Calculated properties

Pb4SiSn5 (space group Cm) | optB88-vdW | formation energy: 0.20 eV per atom
CCrN2V2 (space group I4/mmm), at the lattice parameters of CrNb2CN2 | v2-sregTM (remark: doubtful) | net magnetic moment: 0.19 μB per atom
HgMn6S7 (space group I-4m2) | LAK | net magnetic moment: 2.14 μB per atom
HfSe4Ti (space group Cm) | r²SCAN+D3(BJ) (remark: doubtful: the cells may differ in a second way, such as a distortion that only some of them made, so their differences needn't come from the stated change) | theoretical band gap: 0.15 eV
BBe2HO3 (space group R-3c) | PET-OMat-S+D3(BJ) (machine-learned potential) | volume: 9.5 Å³ per atom
Ba3LiMg4 (space group P4/mmm) | HSE06 | theoretical band gap: 0.00 eV
InO3Ti4 (space group P6_3/mmc), at the lattice parameters of Ti4InN3 | MACE-MPA-0 (machine-learned potential) | bulk modulus: 153 GPa
NiPdPt10 (space group C2/m) | r²SCAN (remark: doubtful: the cells may differ in a second way, such as a distortion that only some of them made, so their differences needn't come from the stated change) | energy relative to the Cm order: -6.680 meV/atom
Bi4Se7Si (space group P-3m1) | rVV10 | volume: 28.5 Å³ per atom
CoIn2Ni (space group P3m1) | PBEsol | density: 8.607 g/cm³ | mean distance to the nearest neighbour: 2.524 Å | lattice constant a: 3.037 Å | lattice constant c: 8.388 Å | mean distance from the Co site to its 12 nearest neighbours: 2.783 Å
Al4HfIr5 (space group P4/mmm), uniaxial strain ε = +0.75% along [001] | PET-OMat-S (machine-learned potential) | energy relative to the unstrained cell: 0.699 meV/atom | uniaxial stress, positive in tension: 2.082 GPa
As2F12Pd (space group P-1) | MS-PBEl | theoretical smallest direct gap: 0.959 eV
Au2InSb (space group P4/mmm) | optB88-vdW (remark: without LO-TO splitting) | highest zone-center phonon frequency: 137 cm⁻¹
As4Ga4HgS (space group R3m), biaxial ε∥ = +1.2%, (10-10) plane | HSE06 | volume: 23.8 Å³ per atom
Cs2Hg2S3 (space group C2/m) | evGW0@PBEsol | theoretical smallest direct gap: 1.575 eV
AsGa3In3P5 (space group P3m1), uniaxial strain ε = +2% along [1-100] | r²SCAN | volume: 23.6 Å³ per atom
WTiO4 (space group I41md), +2.4% biaxial strain in the (001) plane | PBEsol | volume: 11.1 Å³ per atom
Ca3GeO5 (space group P-43m), biaxial ε∥ = -0.5%, (001) plane | HSE06 | density: 3.497 g/cm³ | mean distance to the nearest neighbour: 2.040 Å | shortest distance from O to its first shell of neighbours: 1.739 Å | longest distance from O to its first shell of neighbours: 2.644 Å | strain normal to the (001) plane: 0.714 % [experimental value: unstrained Ca3GeO5 (triclinic, P-1): density = 3.55 g/cm³]
Ca2Fe2Sn2C (space group C2/m) | PBEsol | density of states within about 0.2 eV of the Fermi level: 0.529 states/eV per atom
CrCu3 (space group Pm-3m) | BEEF-vdW (remark: not the ground state) | density of states within about 0.2 eV of the Fermi level: 0.451 states/eV per atom | mean Fermi velocity: 5.358 10⁵ m/s | spin polarisation near the Fermi level: -15.93 % | largest spin moment on one atom: 3.606 μB
rock-salt GaN (space group Fm-3m), biaxial ε∥ = +0.75%, (110) plane | HSE06 | theoretical band gap: 1.78 eV [experimental value: unstrained GaN (phase not stated): band gap = 3.5 eV (direct, at low temperature)]
Pt5Si2Y2 (space group P4/mmm) | PET-OMat-S (machine-learned potential) (remark: without LO-TO splitting) | highest zone-center phonon frequency: 444 cm⁻¹
Cu2SnO4 (space group C2/m) | MACE-MPA-0 (machine-learned potential) | volume: 12.3 Å³ per atom
KNaZn3O4 (space group Cm), +0.75% biaxial strain in the (001) plane | r²SCAN | theoretical smallest direct gap: 1.706 eV